When SiI₂OH* → SiIOH* + I* on the Si-terminated Mo₅Si₃(110) surface is calculated with rev-vdW-DF2 (remark: this method missed its lab check), the activation barrier from the adsorbed reactant is 0.29 eV. We ran RPBE//rev-vdW-DF2 on the reaction HCl* → Cl* + H* on Al-terminated γ-TiAl(110) precovered with 11.0 Cl per nm² (simulation cell of 1.37 nm² in the surface plane) (remark: the surface itself rearranges; the layer rearranges into a lower form than its reference; the layer has a lower arrangement that the search missed; counts from the reactant's rearranged layer; the top may be too high, as its layer is in a higher form than the reactant's; may include a further rebuilding of the surface; the layer is metastable) and found that its activation barrier from the adsorbed reactant is 3.17 eV. We ran rev-vdW-DF2 on the reaction Ti(N(CH3)2)3(Cp)* → Ti(CH3NCH2)(N(CH3)2)2(Cp)* + H* on Si-terminated C54-TiSi2(111) precovered with 3.3 N(CH3)2 per nm² (simulation cell of 1.82 nm² in the surface plane) (remark: this method missed its lab check on clean surfaces' barriers; the surface itself rearranges) and found that its activation barrier from the adsorbed reactant is 1.43 eV and its energy of the transition state relative to the gas-phase reactant is 0.74 eV. We ran rev-vdW-DF2 on the reaction Ni(C2H4)Cl* → NiCl* + C2H4* on Ni(111) (remark: this method missed its lab check) and found that its activation barrier from the adsorbed reactant is 0.47 eV. We ran rev-vdW-DF2 on the dissociation of adsorbed CHCHCC(O)CH₂CH₂CC into adsorbed CCHCC(O)CH₂CH₂CC and H on Ir(100) (remark: this method missed its lab check) and found that its activation barrier from the adsorbed reactant is 1.18 eV. When the reaction Al(CH3CH(CH2)CH3)* → Al* + CH3CH(CH2)CH3* on Al/Cu-terminated η2-CuAl(001) (axes b < c < a) is calculated with r2SCAN+rVV10//rev-vdW-DF2 (remark: the same calculation in rev-vdW-DF2 missed its lab check; the barrier may be too low, as DFT didn't follow the whole path), the activation barrier from the adsorbed reactant is 0.40 eV. When the reaction Cu(acac)2* → Cu(CH3C(O)CHC(CH2)O)(acac)* + H* on Al-terminated θ-CuAl2(001) precovered with 16.4 H per nm² (1.83 nm² cell, acac: acetylacetonate) is calculated with RPBE//rev-vdW-DF2 (remark: the surface itself rearranges; the layer rearranges into a higher form than its reference, and a lower one may exist; the barrier may be too high, as the path starts above the reactants' lowest state; may include a further rebuilding of the surface), the activation barrier from the adsorbed reactant is 1.99 eV. We ran RPBE//rev-vdW-DF2 on the reaction (Cp)* → CHCHCHCHCH* on Al-terminated NiAl(100) and found that its activation barrier from the adsorbed reactant is 1.61 eV. When C₂H₅* → CH₃CH* + H* on the Al-terminated Ni₂Al₃(101̄1) surface is calculated with r2SCAN+rVV10//rev-vdW-DF2 (remark: the same calculation in rev-vdW-DF2 missed its lab check), the activation barrier from the adsorbed reactant is 1.57 eV. We ran rev-vdW-DF2 on the reaction NiCp(NO)* → Ni(NO)* + (Cp)* on Si-terminated NiSi2(111) precovered with 7.8 Cl per nm² (simulation cell of 1.15 nm² in the surface plane) (remark: this method missed its lab check on clean surfaces' barriers; an adsorbed state may be short-lived; the surface itself rearranges; the layer rearranges into a higher form than its reference, and a lower one may exist; only an estimate, as no saddle converged) and found that its activation barrier from the adsorbed reactant is 1.06 eV. When the reaction MoCp2Cl2* → Mo(cyclo[CCHCHCHCH])CpCl2* + H* on Mo(110) precovered with 11.4 Si per nm² (1.75 nm² cell) is calculated with optB88-vdW//rev-vdW-DF2 (remark: the same calculation in rev-vdW-DF2 missed its lab check on clean surfaces' barriers; the surface itself rearranges), the activation barrier from the adsorbed reactant is 1.03 eV and the energy of the transition state relative to the gas-phase reactant is -0.22 eV. We ran rev-vdW-DF2 on the reaction Pt(CH3)3(Cp)* → Pt(cyclo[CCHCHCHCH])(CH3)3* + H* on Pt(111) (remark: this method missed its lab check; the barrier may be too low, as DFT didn't follow the whole path) and found that its activation barrier from the adsorbed reactant is 0.56 eV and its energy of the transition state relative to the gas-phase reactant is -0.71 eV. We ran RPBE//rev-vdW-DF2 on the reaction ScCp3* → ScCp2* + (Cp)* on Sc/Si-terminated ScSi(010) (axes c < a < b) (remark: an adsorbate's ring lies on the surface, and has nearly left its metal; only an estimate, as no saddle converged; the top lies below the separated reactants or products) and found that its activation barrier from the adsorbed reactant is -0.09 eV. When the reaction Ru(Me-amd)2(CO)2* → Ru(CH3NC(CH3)NCH2)(Me-amd)(CO)2* + H* on Ru(10-15) precovered with 5.9 CH3 per nm² (1.69 nm² cell, Me-amd: N,N'-dimethylacetamidinate) is calculated with rev-vdW-DF2 (remark: this method missed its lab check on clean surfaces' barriers; the layer rearranges into a higher form than its reference, and a lower one may exist; the search may have missed a lower arrangement of the layer), the activation barrier from the adsorbed reactant is 1.10 eV, the energy of the transition state relative to the gas-phase reactant is -0.92 eV and the energy of the transition state less that on the clean surface, both relative to the gas is 4.02 eV. We ran r2SCAN+rVV10//rev-vdW-DF2 on the CH₃NH₂* → CH₃* + NH₂* step on Al-terminated D0₂₃ ZrAl₃(110) (remark: the same calculation in rev-vdW-DF2 missed its lab check) and found that its activation barrier from the adsorbed reactant is 1.72 eV and its energy of the transition state relative to the gas-phase reactant is 0.46 eV. We ran optB88-vdW//rev-vdW-DF2 on the dissociation of adsorbed CH₃CH₂CH₃ into adsorbed CH₃CH₂CH₂ and H on the Co/Si-terminated CoSi₂(110) surface (remark: the same calculation in rev-vdW-DF2 missed its lab check) and found that its activation barrier from the adsorbed reactant is 1.05 eV and its energy of the transition state relative to the gas-phase reactant is 0.60 eV.